Compound & Symmetry & Case & Method & Remark & Result \\
\hline
gaseous NHEt & - & name: ethylaminyl radical & ωB97M-V//ωB97X-D3(BJ) & spin-contaminated & E(cation, rearranged minimum) − E(cation, neutral geometry) -4.97 eV \\
gaseous CoCl2(NCMe) & - & name: (acetonitrile)dichlorocobalt & ωB97M-V//ωB97X-D3(BJ) & not checked against measurements & VIE 9.37 eV; adiabatic ionisation potential (AIP) 9.04 eV; electron affinity at the fixed neutral geometry 1.31 eV; EA_ad (anion is a loosely bound fragment complex) 2.12 eV; anion VDE (anion is a weakly bound complex of fragments) 3.21 eV \\
bare NiSi(010), in the setting Pnma, whose b is the shortest axis & - & S atom (in SH; bonded to H, and to Si of the surface) of reacted H2S (split into SH (on Si) and H (on Si)), coverage 0.89 per nm² & r²SCAN ΔSCF on r²SCAN+rVV10 geometries & not checked against measurements; the thin slab distorts; the surface is metastable, as it has a lower form; other products may be lower & work-function-corrected S 2p3/2 binding energy shift vs. S with 2 bonded H neighbours in H2S vapour (Φ of the adsorbate-free surface added) -3.41 eV; initial-state (IS) shift of the S 2p3/2 core-electron binding energy from that of S attached to 2 H in gaseous H2S, corrected by adding the adsorbate-free surface's work function 0.11 eV; final-state (FS) term of the S 2p3/2 CLS (ref. S bound to 2 H in H2S gas, adsorbate-free surface WF added) -3.52 eV \\
reaction (Cp)* → CHCHCHCHCH* on Si-terminated TaSi2(10-12) & - & - & optB88-vdW//rev-vdW-DF2 & not checked against measurements & reaction energy with each species adsorbed separately -0.22 eV \\
gaseous BMeF2 & - & name: difluoro(methyl)borane & r²SCAN-D4//ωB97X-D3(BJ) & this method's mean absolute error is over its lab check's limit & VIE 12.63 eV \\
amorphous HfO2 with 6.7×10¹⁴ F atoms/cm² & - & ligand transfer F* + AlH(CH3)2 → H* + AlF(CH3)2, which hands H to a top Hf atom (originally bonded to 5 F and 1 O), 1.19 nm² slab cell & ωB97M-V//r²SCAN+rVV10 & not checked against measurements; one patch of a glass that a learned potential made; the surface is metastable, as it has a lower form & reactant adsorption energy before reaction (negative means binding) -1.91 eV; ΔE_rxn (separated reactants → separated products) 0.20 eV; reaction energy to the adsorbed products, referenced to the separated reactants, excluding desorption -1.50 eV; energy change on desorption of the gaseous product 1.70 eV \\
free-standing (101) slab of nonpolar orthorhombic (Pbcn) ZrO2 with 8 cation layers & - & H2O adsorbed on both surfaces at 2 per 41 Å² each, indexed to lattice parameters 5.0, 5.6 and 5.2 Å & r²SCAN on r²SCAN+rVV10 geometries & not checked against measurements; the Pbcn crystal isn't quite a minimum; it may have no barrier to the lower form; only metastable & relative energy ΔE taking the bulk m-phase (P21/c) and isolated H2O at 0 K as zero 184.7 meV per cation \\
amorphous indium gallium zinc oxide with an atomic ratio of In:Ga:Zn = 5:1:6 & - & H atom (of a hydroxyl; nearest O at 0.998 and 1.73 Å; its O has Zn at 2.10 Å (which has 4 O), In at 2.28 Å (5 O), In at 2.36 Å (6 O)) at interstitial H (charge +1; as a hydroxyl; nearest metals Zn at 2.5 Å, In at 2.6 Å, In at 2.7 Å, In at 3.1 Å and Ga at 3.2 Å) & HSE06 on r²SCAN geometries & such values missed their lab check, which had only other elements; a learned potential made the glass & ²H quadrupole coupling constant C_Q 0.202 MHz; η (EFG) 0.05 \\
Ta-terminated rock-salt TaN(111) / Si-terminated fluorite CoSi2(111) junction & - & bottom layer named first, 13:9 surface-cell coincidence, residual strain ≤ 0.3%, close-packed rows at 14° to those of the preceding crystal & LAK + Landauer transport & the same calculation in r2SCAN missed its lab check on sharp joins of pure metals; an idealized interface & RA 2.13 fΩ m²; mean electron reflectivity (incidence from the lower TaN) 80.3 %; mean electron reflection probability, upper CoSi2 side 59.9 %; ballistic Landauer conductance per unit area 0.3293 ×10¹⁵ S/m² \\
the gas-phase dissociative ionization e⁻ + SbMe2(SMe) → SbMe(SMe)⁺ + CH3 + 2 e⁻ & - & - & B2GP-PLYP-D3(BJ)//ωB97X-D3(BJ) & not checked against measurements & E_th (thermochemical, 0 K) 9.29 eV \\
β-Si3N4(0001) with 6.0 NH2 and 6.0 NH per nm² & - & band of the bend of NH bonded to two Si (mixed with the wag of NH2 bonded to Si; torsion of NH2 bonded to Si; the 3rd highest in wavenumber of 3 such; one mode per cell) at the reacting site after the step Mo(CO)6 → Mo(CO)5* + CO, 1.5 nm² cell & rev-vdW-DF2 & such values missed their lab check in r2SCAN+rVV10; the product may have lower forms & harmonic wavenumber 702 cm^-1 \\
CH3C(CH3)N adsorbed on Si-terminated Mo3Si(110) & - & - & rev-vdW-DF2 & this method missed its lab check & E_form (ref. CH4(g), NH3(g), H2(g)) 1.85 eV \\
clean W(110) surface & - & N atom (in C8H23N4Zr; bonded to 2 C and Zr) of reacted Zr(NMe2)4 (split into C8H23N4Zr (on W) and H (on W)), adsorption density 0.88 nm⁻² & r²SCAN ΔSCF on r²SCAN+rVV10 geometries & not checked against measurements; other products may be lower; the hole is probably overscreened in this small cell; a charge-transfer final state, so the main line may lie higher & N 1s BE shift (adsorbate-free surface WF added, ref. N bonded to 2 C and Zr in TDMAZ gas) 0.37 eV; final-state (screening) part of the N 1s shift (relative to N bonded to 2 C and Zr in gaseous Zr(NMe2)4, after adding the adsorbate-free surface's work function) -1.77 eV \\
wurtzite AlN & P63mc & germanium replacing nitrogen (GeN), total magnetization (μB): 1 for q = 0, 0 for q = -1 & HSE06 & - & mass-weighted lattice relaxation ΔQ between the 0 and -1 charge states 1.57 amu^½ Å; max. atomic displacement, 0/-1 0.13 Å \\
GaN & P63mc & 1/3[1-100](0001) slip, glide-set plane & PBEsol on r²SCAN geometries & not checked against measurements & unstable stacking fault energy γ_usf with relaxation only normal to the slip plane 1836 mJ/m²; generalised stacking fault energy at complete slip, with relaxation restricted to the normal direction 43.4 mJ/m² \\
silicon nitride wet-etch step in which aqueous H3O⁺ breaks the Si-N bond of the model cluster Si(NH2)3-N(SiH3)2 by acid hydrolysis & - & associative pathway, 3 additional explicit waters, etchant concentration 1 mol/L & PBE0-D3(BJ)/SMD//B3LYP-D4 & this method missed its lab check; probably overstates the barrier, as another protonated group would leave first; ωB97M-V's Si-N barriers are far below those from measured etch rates & ΔG‡(25 °C, largest rise from reactants or any earlier minimum) 73.6 kJ/mol; log10 of the pseudo-first-order Eyring rate constant per bond in s⁻¹ at 25 °C and 1 mol/L etchant -0.1 \\
[Ru(C2H8N2)2(H2O)2]³⁺ dissolved in water & - & octahedral, doublet, ligand bound by 4 amine N; ligand, in any protonation state: ethylenediamine & ωB97M-V/SMD//B3LYP-D4 with no outer waters & - & HOMO energy level (E_HOMO) -10.172 eV; E(LUMO) (may correspond to a diffuse state) -1.384 eV; gas-to-solution transfer energy (continuum solvent model) -1740.0 kJ/mol; total dipole moment (COM origin) 3.54 D \\
Dy-doped rutile TiO2 with 2 Dy replacing Ti and 1 O vacancy per 16 formula units & - & lowest-energy config. found, stress = 0, SG P1, ideal rutile axes, a ≤ b & r²SCAN+rVV10 & not checked against measurements; the rutile cell is partly reconstructed; the rutile cell can't hold a distortion that may lower it & a 4.632 Å; cell parameter along the b axis 4.655 Å; c 3.047 Å; cell volume per formula unit 32.80 Å^3; largest departure of a unit-cell angle from 90° 2.9 ° \\
amorphous InGaZnO4 generated with a cooling rate of 3 K/ps & - & O atom (bonded to 1 In and 2 Ga at 1.83 to 2.14 Å), pristine, quenched model 7 & HSE06 on r²SCAN geometries & such values missed their lab check; a learned potential made the glass & NQCC C_Q for ¹⁷O 5.80 MHz \\
non-crystalline SiO2 with 4.1 surface OH groups per square nanometer & - & reaction [C2H3O2]* + MoCl5 → Cl* + [C2H3O2]MoCl4 at a full inhibitor layer of acetic acid (bound by AcOH + OH* → C2H3O2* + H2O; 3.4 per nm²), less one molecule per cell,, surface cell area 1.45 nm², p = 10 Pa & transition-state theory on r²SCAN+rVV10 & not checked against measurements; an unconfirmed saddle; one patch of a glass that a learned potential made; the slab has a lower form; with estimated vibrations & log10 of net reaction events per site per second at 250 °C, disregarding competing reactions -5.9; log10 of net reaction events per site per second at 400 °C, disregarding competing reactions -4.8; log10 of net reaction events per site per second at 550 °C, disregarding competing reactions -4.0 \\
gas-phase reaction Te(tBu)2 → TeH(tBu) + Me2C=CH2 & - & - & CCSD(T)//PBE0-D3(BJ) & not checked against measurements & 298 K reaction enthalpy 77.1 kJ/mol \\
polar orthorhombic (Pca21) HfO2 with Gd on 3.12% of the cation sites and Nb on 3.12% of the cation sites & - & stress-free, one quasi-random Hf30GdNbO64 cell & r²SCAN & - & average clamped static dielectric constant 22.4; ε_a at fixed strain (static, long axis) 19.8; clamped static relative permittivity along b 24.5; clamped static relative permittivity along the polar axis c 22.9 \\
a shorted capacitor of tetragonal (P4mm) PbTiO3 (001) between SrO-ended SrRuO3(001) electrodes & - & 17 cation planes thick, ending in TiO2, cubic perovskite SrRuO3 strained to fit the film, abrupt single-domain model, with Zr in place of all the outermost cations at its top interface, polarized toward the top interface & RPBE on r²SCAN+rVV10 geometries & not checked against measurements; sensitive to spin; a band edge is near the Fermi level in r2SCAN+rVV10, so carriers may spill into the film & out-of-plane electric field E_z inside the film (negative if antiparallel to P) -4.3 MV/cm \\
Ag6 cluster on defective freestanding 1L-MoS2, with 1 of every 16 top-face S atoms missing & - & putative global minimum, unreacted with the surface & r²SCAN+rVV10 & this method missed its lab check; each separated part has a vacancy of its own & E_b/n relative to isolated adatoms (positive = attractive) -0.50 eV; reaction energy for cluster(N) → cluster(N−1) + isolated adatom, all adsorbed -0.28 eV; fragmentation energy into adsorbed clusters of 4 and 2 atoms 0.34 eV; fragmentation energy into adsorbed clusters of 3 and 3 atoms -0.12 eV \\
O-site vacancy in 1:2 Ga:Zn amorphous oxide (cation atomic ratio) & - & sample #4, 156 atoms & HISS & a learned potential made the glass; not checked against measurements & (+2/0) charge transition level below the conduction band minimum, between the most stable site of each charge state 0.36 eV \\
the third intermediate in the aqueous cleavage of the Si-N bond of Si(OH)3-NH2 (a cluster model of silicon nitride) by OH⁻ & - & 3 further explicit waters, etchant at 1 mol/L, associative path; at this point: adduct & B3LYP-D4/C-PCM & - & r(Si–N_leaving) 2.069 Å \\
gas-phase dissociation GeF4(OMe2)⁻ (in loosely held pieces) → GeF4⁻ + Me2O & - & - & ωB97M-V//ωB97X-D3(BJ) & not checked against measurements & energy of dissociation at 0 K 0.27 eV \\
gas-phase dissociative ionization e⁻ + ZnEt(NH2) → ZnEt⁺ + NH2 + 2 e⁻ & - & - & PBE0-D3(BJ)//ωB97X-D3(BJ) & not checked against measurements & E_th (thermochemical, 0 K) 10.41 eV \\
a 4-atom Ta cluster on Mo(110) & - & unreacted with the surface & RPBE & the same calculation in r2SCAN+rVV10 missed its lab check & energy of the heaped or upright form less the flat-lying form 2.69 eV \\
bare w-ZnO(10-10) & - & surface Zn atom (bonded to 3 O, and to N of the adsorbate; 0.1 Å above the adsorbate-free surface's top heavy atom) beside the adsorbed product of the step SiMe3(NMe2) → SiMe3* + NMe2*, adsorption density 0.75 nm⁻² & r²SCAN+rVV10 & the product may have lower forms & minimum bond distance r_min(Zn–O) 1.94 Å; maximum Zn–O bond length 2.01 Å; surface–adsorbate Zn–N bond length 2.05 Å \\
Pca2₁ HfO2 with 12.5% Yb on cation sites, compensated by vacancies on 3.12% of O sites & - & stress-free, one SQS (Hf28Yb4O62), homogeneous switching, polar layers become spacers and spacers become polar & r²SCAN & the same calculation in r2SCAN+rVV10 missed its lab check; real films switch at far lower fields & intrinsic coercive field from the maximum slope of the switching path, forward 9.8 MV/cm; intrinsic coercive field from max. dE/dP along the path, backward switching 5.0 MV/cm \\
pre-reaction complex of the gas-phase protolysis RhCl3 + N2H4 → Rh(NH2NH)Cl2 + HCl & - & S = 0 & ωB97X-D3(BJ) & - & Hirshfeld fragment charge (first reactant) -0.59 e \\